Simulation summary

the reaction Al(CH3)3F* → Al(CH3)2F* + CH3* on Rh(111) / RPBE//rev-vdW-DF2 (remark: this method puts whole depositions too far uphill; a bond is so stretched that an adsorbate may be little more than its pieces; a pose with a barely broken bond is lower) / energy of reaction with all species adsorbed separately -0.81 eV